Simulation summary

| compound | space group | measured | functional | remark | result |
|---|---|---|---|---|---|
| CaGeTe$_{2}$ | Pm | - | r²SCAN's bands fitted to HSE06's (with spin-orbit coupling) | - | energy gap E$_{g}$ of the band structure used, at the HSE06+SOC level 1.14 eV |
| Hf$_{3}$ZrN | Pm | - | DFT (r2SCAN) | - | density ρ 11.36 g/cm3; ΔE vs. competing phases 15 meV per atom; cohesion energy 6.74 eV per atom; density of states at the Fermi level 0.41 per eV per atom |
| germanium ditelluride (GeTe$_{2}$) | P-3m1 | - | r²SCAN, for the best-conducting or the mean polarisation | - | lowest plasmon resonance energy (max-conductivity or avg. polarization) 6.03 eV |
| La3BiO2 | I4/mmm | - | r²SCAN, for the best-conducting or the mean polarisation | above a zero of ε1 at 1.68 eV that is too damped to count | lowest plasmon resonance energy (max-conductivity or avg. polarization) 13.03 eV |
| CaTm$_{2}$O$_{4}$ | Pnma | - | DFT (r2SCAN) | - | shear modulus G 74 GPa; modulus of elasticity in tension 185 GPa |
| kappa-alumina | - | formation enthalpy = -1666.5 kJ/mol (κ, 298 K) | hybrid DFT (HSE06) | - | formation energy -3.13 eV per atom |
| ZnAl$_{2}$Se$_{2}$S$_{2}$ | C2 | - | Boltzmann equation in r²SCAN+rVV10 | - | ratio of coherence conductivity κ$_{c}$ to total lattice thermal conductivity κ$_{L}$ at 300 K (BTE with the r2SCAN functional) 0.00 %; r2SCAN Boltzmann-transport lattice thermal conductivity anisotropy (highest/lowest direction) at 300 K 1.25; 300 K lattice thermal conductivity (LTC) in the lowest-κ direction from r2SCAN Boltzmann transport calculations 9.64 W m⁻¹ K⁻¹; average frequency-normalised phonon linewidth at 300 K (Boltzmann transport, r2SCAN) 0.80 %; average lattice thermal conductivity at 300 K from the Boltzmann transport equation with r2SCAN 10.83 W m⁻¹ K⁻¹ |
| Zr$_{4}$Ir$_{2}$N | Fd-3m | - | DFT (r2SCAN) | - | shear modulus G 80 GPa; modulus of elasticity in tension 211 GPa |